FeNbF₆ (Fm3̄m) | PBEsol+SOC | mean density of states in a window of roughly ±0.2 eV centred on EF: 0.603 states/eV per atom | largest on-site spin moment: 3.573 Bohr magnetons | highest atom-resolved orbital moment mL in absolute value: 0.106 Bohr magnetons
TiV2Ru (F-43m) | LAK | mean density of states in a window of roughly ±0.2 eV centred on EF: 1.249 states/eV per atom | Fermi velocity averaged over the Fermi surface: 3.400 10⁵ m/s